Task: estimate the r²SCAN result for W2Re3 (P4_2/mnm, no. 136).
Answer: net magnetization 0.00 μB per atom

Q: What does r²SCAN give for Zr5Al13Ge2 (Immm, no. 71)?
A: The net magnetization is 0.00 μB per atom.

Q: What does r²SCAN give for AlSi2S (P-3m1, no. 164)?
A: The net magnetization is 0.00 μB per atom.

Q: What does r²SCAN give for Sr2Al(PO4)(OH)4 (I-4, no. 82)?
A: The net magnetization is 0.00 μB per atom.

Q: What does r²SCAN give for Al (Cm)?
A: The net magnetization is 0.00 μB per atom.

Q: What does r²SCAN+rVV10 give for Cs2NaSiSe (P-42m)?
A: The net magnetization is 0.00 μB per atom.

Task: estimate the r²SCAN result for Ni6Cu3Ga2Si (P-3m1, no. 164).
Answer: net magnetization 0.00 μB per atom

Task: estimate the r²SCAN result for ZnTiRuO6 (Cmmm, no. 65).
Answer: net magnetization 0.00 μB per atom

Task: estimate the r²SCAN result for CoTe (cobalt monotelluride) (P-3m1, no. 164).
Answer: net magnetization 0.14 μB per atom

Task: estimate the HSE result for ZnF2 (I-42d).
Answer: net magnetization 0.00 μB per atom

Q: What does r²SCAN+rVV10 give for RbTaV2O8 (P2/c, no. 13)?
A: The net magnetization is 0.00 μB per atom.

Task: estimate the r²SCAN+rVV10 result for LiTlBa2Te3 (Cmce).
Answer: net magnetization 0.00 μB per atom

Task: estimate the r²SCAN result for CuCo2O3(OH) (P2_1/m, no. 11).
Answer: net magnetization 0.00 μB per atom

Task: estimate the r²SCAN+rVV10 result for PuS2 (P-3m1).
Answer: net magnetization 0.00 μB per atom

Task: estimate the r²SCAN result for Heusler Fe2TiSn (Fm-3m).
Answer: net magnetization 0.00 μB per atom

Q: What does r²SCAN give for Th2Co3 (Cmce, no. 64)?
A: The net magnetization is 0.00 μB per atom.

Task: estimate the r²SCAN result for Zr5Ni2 (P6_3/mmc, no. 194).
Answer: net magnetization 0.00 μB per atom

Task: estimate the r²SCAN result for YThBeAl2Si3 (P3m1, no. 156).
Answer: net magnetization 0.00 μB per atom

Task: estimate the r²SCAN result for BiMg2TaO6 (R3, no. 146).
Answer: net magnetization 0.00 μB per atom

Q: What does r²SCAN+rVV10 give for Be3SiPS2Br3 (I2_12_12_1, no. 24)?
A: The net magnetization is 0.00 μB per atom.

Task: estimate the r²SCAN result for CaCu6O8 (Fm-3m, no. 225) (remark: the magnetic order is undecided).
Answer: net magnetization 0.13 μB per atom

Task: estimate the r²SCAN result for Pd2W4O11Te2 (I4/mmm, no. 139) (remark: the magnetic order is undecided).
Answer: net magnetization 0.04 μB per atom

Task: estimate the r²SCAN result for LiSrBeO(BO3) (P31c, no. 159).
Answer: net magnetization 0.00 μB per atom

Q: What does r²SCAN give for NiPd3Ge3As (Pm, no. 6)?
A: The net magnetization is 0.00 μB per atom.

Q: What does r²SCAN give for Na7Nb8O24 (R3) (remark: the magnetic order is undecided)?
A: The net magnetization is 0.03 μB per atom.

Q: What does r²SCAN give for Ca3V2O8 (tricalcium divanadate) (I4_122, no. 98)?
A: The net magnetization is 0.00 μB per atom.

Q: What does r²SCAN give for Ba3Ta4O12 (P4/mmm, no. 123)?
A: The net magnetization is 0.00 μB per atom.

Q: What does r²SCAN+rVV10 give for HgPaF7 (P2_1/m, no. 11)?
A: The net magnetization is 0.00 μB per atom.

Q: What does r²SCAN give for SrLaCoRuSi2 (P-4m2, no. 115) (remark: the magnetic order is undecided)?
A: The net magnetization is 0.04 μB per atom.

Task: estimate the r²SCAN result for ZnBe(CN2)2 (I2_12_12_1, no. 24).
Answer: net magnetization 0.00 μB per atom

Task: estimate the r²SCAN result for GdIn31O48 (P1, no. 1) (remark: the magnetic order is undecided).
Answer: net magnetization 0.09 μB per atom

Q: What does r²SCAN give for beta-Nb2N (P-31m)?
A: The net magnetization is 0.00 μB per atom.